First-principles data

compound & symmetry & case & functional & remark & calculated band gap [eV] & experiment \\
\hline
Y$_{4}$HfZr$_{3}$O$_{14}$ & #166 & - & PW91 & - & 2.94 & - \\
GaAl4Sb5 & R3m & (11-20) surface, 8.7 Å film & HSEsol & - & 1.32 & Al0.8Ga0.2Sb (alloy, F-43m): band gap 1.49 eV (300 K, cast ingot, p-type 8.6e17 to 2.8e18 cm-3, optical) \\
ScGaO3 & R3c & (11-20) surface, 7.7 Å film & LDA & - & 2.81 & - \\
lithium magnesium nitride & - & slab model of the (101) surface, about 12 Å thick, with K for the outermost Li & HSE06 & - & 0.43 & - \\
Hf$_{2}$ZrMoC$_{4}$(010) slab & #12 & 4.9 Å film & PBEsol & - & 0.00 & - \\
YFe$_{2}$Si$_{2}$(100) slab & #139 & 5.9 Å film & PBEsol & doubtful & 0.00 & - \\
Bi$_{4}$Sb$_{2}$Se$_{3}$Te$_{6}$ & #8 & two-dimensional (2D) nanosheet, 1 layer & PBE+D3(BJ) & - & 0.75 & - \\
Hf$_{2}$Zr$_{2}$Si$_{4}$Se$_{3}$S & #107 & - & PBEsol & - & 0.00 & - \\
HgP4 & P21/c & (010) surface, 13.0 Å film & PBE0@PBE & - & 1.74 & - \\
Ba4SnPb3S8 & P1 & - & HSEsol & - & 1.96 & - \\
Al$_{4}$P$_{2}$AsSb(010) slab & #8 & 8.1 Å film & PBE & - & 1.11 & - \\
Tl3AsSe4 & I-43m & - & HSEsol & - & 1.34 & - \\